crystal; space group; method; result
K2SiO3; C2/m; r²SCAN+rVV10; decomposition energy (negative if stable) 34 meV/atom
Cd4GaSbTe4; R3m; r²SCAN+D3; decomposition energy (negative if stable) 31 meV/atom
Ir2NiSi; Pnma; r2SCAN; "decomposition energy (negative if stable) 24 meV/atom; N(E_F) 0.27 per eV per atom"
MnH₂; I4/mmm; r2SCAN; "decomposition energy (negative if stable) 11 meV/atom; N(E_F) 0.18 per eV per atom"
La2TeI2; P-3m1; r²SCAN+rVV10; "decomposition energy (negative if stable) -3 meV/atom; N(E_F) 0.54 per eV per atom"
Cs₂GaH₄I; P2₁/m; r2SCAN; decomposition energy (negative if stable) 15 meV/atom
Rb2LiFeCl6; P4/mbm; r²SCAN+U+rVV10; decomposition energy (negative if stable) 27 meV/atom
MgCoO2; C2/c; r²SCAN+U; decomposition energy (negative if stable) 2 meV/atom
K2S2O7; P1; PBE; decomposition energy (negative if stable) 9 meV/atom
Ga₂Al₄O₉; P3̄c1; r2SCAN; "decomposition energy (negative if stable) 20 meV/atom; cohesive energy of the solid 5.92 eV per atom"
WMoCr2Rh6; Amm2; r2SCAN; "decomposition energy (negative if stable) 25 meV/atom; N(E_F) 0.69 per eV per atom"
Ba₂Pt₄Si; R3m; r2SCAN; decomposition energy (negative if stable) -23 meV/atom
Cu₃I₂Cl; Cc; HSE06+D3; decomposition energy (negative if stable) 14 meV/atom
MnFe₂O₄; Imma; HSE06; decomposition energy (negative if stable) 34 meV/atom
LiCrTcO4; Cmc21; r²SCAN+U; decomposition energy (negative if stable) 20 meV/atom
Cu₃Zn₂V₂O₁₀; P3̄m1; r2SCAN; decomposition energy (negative if stable) 35 meV/atom
Cs₃Au₂I; Cmmm; r²SCAN+rVV10; decomposition energy (negative if stable) 20 meV/atom
Li₄Mn₂As₃; Imm2; r2SCAN; "decomposition energy (negative if stable) 8 meV/atom; N(E_F) 0.23 per eV per atom"
K₂(NH₃)H₂; P1̄; PBE; decomposition energy (negative if stable) 13 meV/atom
Ti2SnB; R-3m; r2SCAN; "decomposition energy (negative if stable) 112 meV/atom; N(E_F) 0.44 per eV per atom"
Mn2TiRuO6; R3; r²SCAN+U; decomposition energy (negative if stable) 45 meV/atom
SrOsSi; P4/nmm; r²SCAN+rVV10; "decomposition energy (negative if stable) 28 meV/atom; N(E_F) 0.35 per eV per atom"
BaMgAsH; Pmn21; r2SCAN; decomposition energy (negative if stable) 9 meV/atom
ThI₃F; C2/m; r²SCAN+rVV10; decomposition energy (negative if stable) 14 meV/atom